Relaxed structures from a DFT study of interstitial H at the 90° Shockley partial in C (Fd-3m)

They can include metastable forms and reference structures, such as a clean host or a free molecule. Learned potentials proposed many of the starting structures, and made any amorphous part.

The defect in the dipole's cell (C576H, net moment 1 μB), relaxed in r2SCAN:
577
Lattice="12.3639 -12.4029 0.0097 13.8274 12.4029 -0.0127 0 0 10.0687" pbc="T T T"
C 12.925 -10.568 0.013
C 14.336 -10.036 0.016
C 9.911 -8.526 0.009
C 14.277 -8.491 0.012
C 11.362 -7.993 0.01
C 15.7 -7.958 0.009
C 6.916 -6.47 0.009
C 11.338 -6.441 0.009
C 15.688 -6.432 0.009
C 12.796 -5.925 0.011
C 17.129 -5.924 0.003
C 12.815 -4.381 0.012
C 17.145 -4.405 0.011
C 5.401 -3.851 0.002
C 14.279 -3.873 0.012
C 18.593 -3.919 0.02
C 9.894 -3.845 0.007
C 18.628 -2.391 0.033
C 9.956 -2.289 0.011
C 14.343 -2.332 0.015
C 2.363 -1.815 0.013
C 11.472 -1.791 0.011
C 15.804 -1.833 0.016
C 15.913 -0.282 0.023
C 2.198 -0.247 0.03
C 11.621 -0.244 0.022
C 17.378 0.194 0.012
C 0.712 0.264 0.012
C 4.98 0.318 0.045
C 13.102 0.26 0.013
C 17.645 1.735 -0.001
C 13.245 1.806 0.011
C 22.375 1.758 0
C 4.833 1.894 0.006
C 8.995 1.931 0.019
C 19.246 2.203 0.024
C 14.733 2.315 0.01
C 23.811 2.328 -0.001
C 10.428 2.377 0.009
C 19.26 3.799 0.009
C 10.484 3.902 0.005
C 14.811 3.859 0.007
C 20.752 4.34 0.001
C 11.932 4.395 0.004
C 16.298 4.364 0.007
C 11.956 5.926 0.001
C 16.317 5.92 0.002
C 7.638 5.952 -0.004
C 9.081 6.438 0.007
C 13.401 6.44 0
C 17.788 6.438 0.002
C 9.079 7.947 0.017
C 13.386 7.981 -0.004
C 17.768 8.006 -0.003
C 10.507 8.461 -0.008
C 14.824 8.504 -0.004
C 14.76 10.051 -0.005
C 20.075 -1.934 0.094
C 8.772 0.448 0.176
C 20.398 -0.465 0.371
C 7.271 0.459 0.843
C 21.901 -0.448 1.073
C 6.944 1.946 1.139
C 7.66 -3.817 1.234
C 7.672 -2.234 1.204
C 22.12 -1.944 1.248
C 24.751 0.244 1.243
C 8.324 2.477 1.249
C 5.481 4.462 1.231
C 12.597 10.031 1.246
C 10.753 -10.588 1.265
C 12.177 -10.051 1.27
C 12.108 -8.505 1.269
C 16.424 -8.467 1.262
C 9.146 -8.03 1.267
C 13.544 -7.981 1.27
C 9.127 -6.454 1.264
C 13.523 -6.439 1.269
C 17.841 -6.436 1.256
C 19.284 -5.952 1.265
C 6.178 -5.945 1.268
C 10.6 -5.928 1.268
C 14.969 -5.923 1.268
C 19.291 -4.453 1.275
C 6.169 -4.351 1.258
C 10.615 -4.368 1.269
C 14.989 -4.39 1.27
C 20.723 -3.967 1.305
C 12.098 -3.862 1.271
C 16.44 -3.892 1.269
C 20.72 -2.472 1.334
C 16.494 -2.356 1.271
C 3.132 -2.323 1.273
C 12.164 -2.315 1.275
C 17.945 -1.879 1.278
C 4.59 -1.762 1.282
C 13.65 -1.809 1.274
C 9.26 -1.741 1.252
C 13.771 -0.262 1.278
C 18.054 -0.321 1.251
C 4.437 -0.199 1.342
C 9.511 -0.19 1.315
C 15.244 0.242 1.274
C 2.894 0.293 1.302
C 10.967 0.282 1.289
C 19.893 1.686 1.32
C 11.097 1.832 1.273
C 15.426 1.787 1.27
C 2.713 1.856 1.268
C 21.537 2.214 1.261
C 12.56 2.33 1.271
C 16.959 2.284 1.27
C 4.1 2.405 1.259
C 17.023 3.836 1.267
C 21.491 3.811 1.257
C 12.633 3.872 1.265
C 8.345 3.962 1.258
C 18.524 4.33 1.271
C 9.784 4.426 1.262
C 14.1 4.38 1.264
C 9.8 5.937 1.265
C 14.125 5.924 1.26
C 18.532 5.918 1.262
C 11.238 6.439 1.26
C 15.586 6.44 1.26
C 11.228 7.965 1.256
C 15.567 7.993 1.256
C 12.652 8.491 1.253
C 17.022 8.525 1.257
C 14.007 10.566 1.251
C 13.861 12.137 1.251
C 19.533 0.153 1.432
C 7.368 -0.158 2.317
C 22.501 0.196 2.426
C 6.204 2.472 2.436
C 12.928 -10.568 2.528
C 14.338 -10.034 2.533
C 9.906 -8.53 2.523
C 14.277 -8.493 2.528
C 11.36 -7.996 2.526
C 15.7 -7.966 2.525
C 6.917 -6.47 2.525
C 11.337 -6.443 2.526
C 15.686 -6.44 2.525
C 8.39 -5.928 2.52
C 12.797 -5.926 2.527
C 17.123 -5.936 2.52
C 12.816 -4.381 2.528
C 17.136 -4.425 2.526
C 8.393 -4.343 2.512
C 18.575 -3.96 2.528
C 14.282 -3.873 2.529
C 5.433 -3.822 2.522
C 9.888 -3.838 2.527
C 18.592 -2.475 2.538
C 22.83 -2.407 2.515
C 9.939 -2.279 2.534
C 14.347 -2.331 2.53
C 5.391 -2.221 2.514
C 2.355 -1.818 2.526
C 11.465 -1.787 2.538
C 15.811 -1.833 2.529
C 7.018 -1.7 2.451
C 15.929 -0.284 2.522
C 24.045 -0.296 2.471
C 2.193 -0.246 2.536
C 17.393 0.187 2.497
C 0.716 0.264 2.518
C 13.102 0.261 2.545
C 17.649 1.737 2.544
C 13.247 1.807 2.532
C 22.34 1.757 2.492
C 4.808 1.943 2.526
C 8.963 1.88 2.518
C 14.738 2.315 2.529
C 23.8 2.319 2.504
C 10.412 2.354 2.527
C 19.26 3.807 2.546
C 10.476 3.891 2.522
C 14.814 3.86 2.524
C 6.201 3.969 2.473
C 20.754 4.341 2.521
C 11.928 4.389 2.522
C 16.301 4.365 2.524
C 7.631 4.457 2.509
C 11.953 5.922 2.518
C 16.32 5.924 2.519
C 7.638 5.956 2.519
C 9.083 6.437 2.526
C 13.4 6.437 2.517
C 17.796 6.445 2.518
C 9.081 7.942 2.536
C 13.384 7.979 2.513
C 17.779 8.023 2.513
C 10.503 8.467 2.516
C 14.822 8.502 2.513
C 14.757 10.049 2.509
C 11.855 10.545 2.499
C 19.977 -1.947 2.629
C 11.612 -0.243 2.555
C 8.819 0.318 2.556
C 19.246 2.225 2.573
C 5.03 0.446 2.697
C 19.653 -0.463 2.912
C 6.519 0.454 3.376
C 18.144 -0.447 3.626
C 21.959 -0.321 3.715
C 24.74 0.244 3.744
C 6.848 1.935 3.671
C 10.743 -10.591 3.776
C 12.173 -10.054 3.784
C 12.105 -8.507 3.785
C 16.423 -8.462 3.789
C 9.158 -8.013 3.783
C 13.542 -7.982 3.787
C 9.135 -6.446 3.78
C 13.523 -6.441 3.786
C 17.843 -6.435 3.776
C 6.177 -5.945 3.784
C 10.604 -5.924 3.784
C 14.968 -5.926 3.785
C 19.285 -5.946 3.787
C 6.169 -4.354 3.778
C 10.618 -4.367 3.784
C 14.988 -4.395 3.787
C 19.293 -4.443 3.795
C 20.729 -3.96 3.808
C 12.103 -3.861 3.787
C 16.436 -3.9 3.786
C 7.656 -3.818 3.77
C 20.721 -2.456 3.832
C 16.489 -2.376 3.788
C 3.122 -2.332 3.779
C 12.171 -2.315 3.79
C 7.664 -2.231 3.752
C 17.925 -1.928 3.774
C 22.098 -1.897 3.763
C 4.559 -1.763 3.778
C 13.661 -1.807 3.789
C 9.221 -1.742 3.812
C 13.795 -0.262 3.794
C 4.288 -0.192 3.839
C 15.283 0.243 3.786
C 2.844 0.287 3.804
C 10.916 0.288 3.824
C 20.129 1.719 3.84
C 11.088 1.832 3.792
C 15.437 1.788 3.788
C 2.709 1.86 3.785
C 12.559 2.328 3.787
C 16.958 2.285 3.786
C 21.585 2.288 3.782
C 4.1 2.421 3.786
C 8.289 2.396 3.76
C 17.024 3.839 3.784
C 21.524 3.844 3.776
C 8.328 3.925 3.768
C 12.633 3.871 3.782
C 18.523 4.343 3.79
C 9.775 4.407 3.778
C 14.101 4.379 3.781
C 5.484 4.458 3.753
C 9.795 5.925 3.78
C 14.125 5.923 3.777
C 18.531 5.922 3.78
C 11.237 6.432 3.775
C 15.585 6.438 3.776
C 11.228 7.957 3.77
C 15.566 7.99 3.772
C 12.652 8.49 3.768
C 17.017 8.52 3.771
C 12.597 10.034 3.761
C 14.009 10.566 3.764
C 13.864 12.136 3.754
C 9.364 -0.194 3.861
C 20.508 0.171 3.947
C 6.427 -0.177 4.83
C 12.925 -10.568 5.047
C 14.336 -10.035 5.05
C 9.911 -8.525 5.043
C 14.277 -8.491 5.046
C 11.362 -7.993 5.045
C 15.701 -7.958 5.044
C 6.919 -6.467 5.044
C 11.339 -6.441 5.044
C 15.689 -6.431 5.044
C 8.393 -5.93 5.037
C 12.798 -5.924 5.045
C 17.13 -5.924 5.038
C 8.399 -4.352 5.028
C 12.818 -4.379 5.046
C 17.148 -4.404 5.045
C 5.401 -3.851 5.037
C 14.285 -3.87 5.046
C 9.894 -3.844 5.041
C 22.835 -2.424 5.019
C 5.343 -2.293 5.027
C 9.956 -2.289 5.045
C 14.354 -2.327 5.047
C 2.363 -1.815 5.047
C 11.474 -1.79 5.046
C 15.829 -1.83 5.043
C 6.795 -1.725 4.963
C 15.994 -0.289 5.019
C 24.096 -0.289 5.002
C 17.552 0.195 4.991
C 22.651 0.188 4.96
C 0.711 0.264 5.045
C 13.11 0.26 5.046
C 17.696 1.738 5.02
C 13.25 1.806 5.046
C 22.373 1.758 5.03
C 4.833 1.894 5.041
C 14.741 2.313 5.043
C 23.81 2.327 5.032
C 10.427 2.378 5.043
C 6.206 2.453 4.968
C 19.267 3.81 5.045
C 10.484 3.902 5.04
C 14.815 3.858 5.041
C 6.197 3.959 5.002
C 20.756 4.346 5.036
C 7.63 4.447 5.024
C 11.931 4.395 5.039
C 16.301 4.362 5.041
C 11.956 5.926 5.035
C 16.319 5.919 5.037
C 7.638 5.951 5.032
C 9.082 6.433 5.039
C 13.401 6.44 5.034
C 17.789 6.439 5.037
C 9.081 7.938 5.045
C 13.386 7.981 5.029
C 17.769 8.006 5.031
C 10.507 8.459 5.022
C 14.824 8.504 5.03
C 14.76 10.051 5.028
C 11.863 10.541 5.013
C 18.595 -3.92 5.054
C 18.636 -2.392 5.063
C 20.083 -1.941 5.124
C 2.198 -0.247 5.064
C 11.624 -0.245 5.057
C 4.98 0.317 5.08
C 8.994 1.931 5.054
C 19.261 2.226 5.059
C 8.771 0.448 5.211
C 20.41 -0.458 5.364
C 7.271 0.459 5.878
C 21.916 -0.453 6.098
C 7.672 -2.234 6.239
C 6.944 1.946 6.174
C 10.753 -10.588 6.297
C 12.177 -10.051 6.303
C 12.108 -8.504 6.303
C 16.425 -8.466 6.296
C 9.148 -8.029 6.301
C 13.545 -7.98 6.304
C 9.128 -6.453 6.298
C 13.525 -6.438 6.303
C 17.842 -6.433 6.291
C 6.179 -5.943 6.303
C 10.602 -5.927 6.302
C 14.972 -5.92 6.303
C 19.284 -5.948 6.302
C 6.169 -4.351 6.293
C 10.616 -4.367 6.303
C 14.994 -4.386 6.304
C 19.293 -4.446 6.312
C 20.732 -3.98 6.328
C 12.101 -3.86 6.305
C 16.448 -3.885 6.304
C 7.66 -3.817 6.268
C 20.74 -2.501 6.348
C 3.131 -2.322 6.307
C 12.168 -2.314 6.307
C 16.51 -2.347 6.306
C 17.967 -1.864 6.315
C 22.13 -1.949 6.275
C 4.59 -1.762 6.316
C 13.659 -1.807 6.304
C 9.26 -1.741 6.286
C 13.792 -0.263 6.299
C 18.12 -0.318 6.307
C 9.512 -0.19 6.348
C 15.291 0.243 6.287
C 24.75 0.244 6.272
C 2.893 0.293 6.336
C 10.968 0.282 6.321
C 19.917 1.695 6.348
C 11.098 1.832 6.306
C 15.444 1.784 6.297
C 2.713 1.857 6.302
C 21.542 2.215 6.295
C 12.562 2.33 6.303
C 16.976 2.275 6.299
C 4.1 2.406 6.294
C 8.324 2.477 6.284
C 17.03 3.832 6.298
C 21.495 3.814 6.291
C 12.634 3.871 6.299
C 8.345 3.962 6.293
C 18.528 4.333 6.306
C 9.784 4.426 6.297
C 14.101 4.379 6.297
C 5.481 4.463 6.267
C 9.801 5.936 6.299
C 14.125 5.924 6.294
C 18.533 5.919 6.297
C 11.238 6.44 6.293
C 15.586 6.439 6.293
C 11.228 7.965 6.289
C 15.567 7.993 6.291
C 12.653 8.491 6.286
C 17.022 8.525 6.291
C 12.597 10.032 6.278
C 14.007 10.566 6.283
C 13.86 12.137 6.282
C 4.437 -0.199 6.377
C 19.603 0.156 6.44
C 7.368 -0.158 7.352
C 8.394 -4.342 7.546
C 22.836 -2.407 7.549
C 5.391 -2.221 7.549
C 7.018 -1.7 7.486
C 24.055 -0.293 7.505
C 22.531 0.196 7.464
C 22.349 1.757 7.527
C 23.803 2.32 7.539
C 6.204 2.473 7.47
C 6.201 3.97 7.507
C 7.631 4.458 7.544
C 13.384 7.979 7.547
C 17.779 8.023 7.548
C 14.821 8.503 7.547
C 14.756 10.049 7.543
C 11.86 10.545 7.532
C 12.928 -10.568 7.562
C 14.338 -10.033 7.567
C 9.908 -8.529 7.558
C 14.278 -8.491 7.562
C 11.361 -7.995 7.56
C 15.702 -7.963 7.56
C 6.918 -6.47 7.56
C 11.338 -6.443 7.56
C 15.689 -6.435 7.56
C 8.39 -5.928 7.554
C 12.798 -5.925 7.561
C 17.127 -5.928 7.555
C 12.818 -4.38 7.562
C 17.143 -4.412 7.563
C 14.284 -3.871 7.562
C 18.583 -3.931 7.57
C 5.432 -3.822 7.557
C 9.889 -3.838 7.561
C 18.612 -2.422 7.581
C 9.94 -2.279 7.567
C 14.351 -2.329 7.562
C 20.042 -1.955 7.625
C 2.354 -1.818 7.56
C 11.467 -1.787 7.57
C 15.817 -1.829 7.562
C 15.936 -0.279 7.55
C 2.192 -0.246 7.57
C 11.616 -0.243 7.584
C 17.406 0.2 7.557
C 0.715 0.264 7.551
C 8.819 0.318 7.589
C 13.109 0.261 7.57
C 17.654 1.738 7.583
C 13.25 1.806 7.561
C 4.808 1.944 7.56
C 8.963 1.88 7.552
C 19.253 2.22 7.605
C 14.741 2.312 7.557
C 10.413 2.354 7.561
C 19.263 3.805 7.581
C 10.476 3.892 7.556
C 14.815 3.859 7.555
C 20.756 4.341 7.556
C 11.928 4.389 7.556
C 16.302 4.363 7.555
C 11.953 5.923 7.552
C 16.321 5.923 7.552
C 7.639 5.959 7.554
C 9.084 6.437 7.562
C 13.4 6.438 7.551
C 17.796 6.445 7.553
C 9.084 7.941 7.57
C 10.506 8.466 7.551
C 20.058 -0.496 7.693
C 5.029 0.447 7.731
C 6.519 0.455 8.41
C 6.848 1.935 8.705
C 10.745 -10.59 8.812
C 12.174 -10.053 8.819
C 12.106 -8.506 8.82
C 16.423 -8.461 8.823
C 9.158 -8.013 8.818
C 13.543 -7.982 8.821
C 9.134 -6.447 8.815
C 13.523 -6.441 8.82
C 17.845 -6.432 8.81
C 6.177 -5.946 8.818
C 10.604 -5.924 8.818
C 14.967 -5.925 8.82
C 19.286 -5.941 8.821
C 6.169 -4.355 8.813
C 10.618 -4.367 8.818
C 14.986 -4.395 8.822
C 19.295 -4.434 8.83
C 20.733 -3.955 8.845
C 12.102 -3.861 8.82
C 16.432 -3.898 8.822
C 7.656 -3.818 8.804
C 16.482 -2.377 8.827
C 3.122 -2.332 8.813
C 12.17 -2.315 8.823
C 7.664 -2.232 8.786
C 17.914 -1.902 8.836
C 22.114 -1.897 8.807
C 4.558 -1.763 8.812
C 13.657 -1.808 8.821
C 9.221 -1.742 8.845
C 17.931 -0.404 8.834
C 13.786 -0.261 8.823
C 22.003 -0.317 8.771
C 15.261 0.245 8.819
C 24.744 0.245 8.783
C 2.843 0.287 8.839
C 11.088 1.832 8.825
C 15.427 1.789 8.82
C 2.709 1.86 8.819
C 12.559 2.328 8.819
C 16.947 2.288 8.822
C 21.589 2.285 8.816
C 4.1 2.421 8.82
C 8.289 2.396 8.794
C 17.02 3.84 8.818
C 21.524 3.841 8.811
C 8.328 3.926 8.802
C 12.633 3.871 8.815
C 18.521 4.339 8.823
C 9.775 4.409 8.813
C 14.1 4.378 8.814
C 5.484 4.46 8.787
C 9.795 5.927 8.816
C 14.125 5.923 8.81
C 18.53 5.92 8.814
C 11.237 6.433 8.81
C 15.585 6.437 8.81
C 11.228 7.958 8.806
C 15.566 7.99 8.806
C 12.653 8.49 8.804
C 17.017 8.52 8.806
C 12.598 10.034 8.797
C 14.01 10.567 8.8
C 13.865 12.137 8.791
C 20.736 -2.451 8.868
C 4.288 -0.192 8.874
C 9.365 -0.194 8.894
H 18.928 -0.122 8.913
C 20.555 0.164 8.944
C 10.918 0.288 8.856
C 20.133 1.708 8.864
C 6.427 -0.177 9.864
C 6.795 -1.725 9.997
C 24.101 -0.289 10.047
C 22.66 0.191 10.015
C 6.206 2.453 10.002
C 6.197 3.959 10.035
C 8.391 -5.932 10.071
C 8.398 -4.352 10.062
C 22.836 -2.423 10.061
C 5.343 -2.294 10.062
C 7.63 4.448 10.057
C 11.864 10.541 10.054
